orthorhombic cupric selenide (110), Cu termination above 2 Cu
functional: r2SCAN meta-GGA
outer atoms move out from slab middle (Cu): -1.21 Å